First-principles data

MoW3Se8 in Pmm2, +2% (010) biaxial strain by PBE+D3(BJ) → longest Mo bond length in the first coordination shell 2.546 Å, strain perpendicular to the (010) plane -0.758 %
Mo2Nb2Ta2C3 in C2/m, +1.5% (001) biaxial strain by PBEsol → longest Mo bond length in the first coordination shell 2.147 Å, strain perpendicular to the (001) plane -0.777 %
Mo3WN4 in C2/m, +0.75% (001) biaxial strain by PBE → longest Mo bond length in the first coordination shell 2.202 Å, strain perpendicular to the (001) plane -0.493 %
Ga4Mo in Immm, P = 2 GPa by PBEsol → longest Mo bond length in the first coordination shell 2.815 Å, volume change -1.695 %
ReVMo2S8 in Pmm2 by r²SCAN+D3(BJ) → longest Mo bond length in the first coordination shell 2.415 Å
W5Mo2 in C2/m, -0.8% biaxial strain in the (010) plane by PBE → longest Mo bond length in the first coordination shell 2.758 Å, strain perpendicular to the (010) plane 0.760 %
Mo3WTe8 in Imm2, +2% (010) biaxial strain by rev-vdW-DF2 → longest Mo bond length in the first coordination shell 2.748 Å, strain perpendicular to the (010) plane -1.059 %
Mo5W in P2/m, under uniaxial strain of -1% in the [100] direction by PBEsol → longest Mo bond length in the first coordination shell 2.726 Å, mean strain normal to the load axis 0.329 %
TiMo3N2 in Imm2 by PBEsol → longest Mo bond length in the first coordination shell 2.116 Å
Mo2W2NbSi10 in Fmmm, +1.6% (100) biaxial strain by PBEsol → longest Mo bond length in the first coordination shell 2.686 Å, strain perpendicular to the (100) plane -0.526 %
Cr3MoO8 in P2/m, under uniaxial strain of -2.4% in the [001] direction by PBEsol → longest Mo bond length in the first coordination shell 1.997 Å, mean strain normal to the load axis 0.883 %
ReMo3S8 in Pmm2, -1% (010) biaxial strain by r²SCAN+D3(BJ) → longest Mo bond length in the first coordination shell 2.435 Å, strain perpendicular to the (010) plane 0.549 %
MoW2O9 in Cmmm, -1.5% uniaxial strain along [001] by r2SCAN → longest Mo bond length in the first coordination shell 1.900 Å, mean strain normal to the load axis 0.114 %
Fe3Mo3Ge2 in Pmmm by PBE → longest Mo bond length in the first coordination shell 2.919 Å
MoWTe4 in P21/m, +1.6% (001) biaxial strain by PBE+D3(BJ) → longest Mo bond length in the first coordination shell 2.919 Å, strain perpendicular to the (001) plane -1.499 %
MoW2NbSe8 in Pmm2 by PBE+D3(BJ) → longest Mo bond length in the first coordination shell 2.541 Å
MoWAl in Imm2, P = 4 GPa by PBE → longest Mo bond length in the first coordination shell 2.881 Å, volume change -1.778 %
Mo2SSe2Te in Cm, P = 2 GPa by PBE+D3(BJ) → longest Mo bond length in the first coordination shell 2.697 Å, volume change -3.426 %
MoW in Cmmm, +0.8% (100) biaxial strain by PBEsol → longest Mo bond length in the first coordination shell 2.733 Å, strain perpendicular to the (100) plane -0.600 %
Hf2TiMoSi4 in Pm, +1% biaxial strain in the (001) plane by r2SCAN → longest Mo bond length in the first coordination shell 2.746 Å, strain perpendicular to the (001) plane -0.953 %
ReMo2 in Fmmm, -1% (001) biaxial strain by PBEsol → longest Mo bond length in the first coordination shell 2.716 Å, strain perpendicular to the (001) plane 0.956 %
Mo2W3Ta in Cm, under uniaxial strain of -2% in the [010] direction by r2SCAN → longest Mo bond length in the first coordination shell 2.783 Å, mean strain normal to the load axis 0.644 %
MoWN2 in Pmm2 by r2SCAN → longest Mo bond length in the first coordination shell 2.234 Å
Mo4Te3S5 in Cm, -1.5% (100) biaxial strain by PBE+D3(BJ) → longest Mo bond length in the first coordination shell 2.720 Å, strain perpendicular to the (100) plane 0.654 %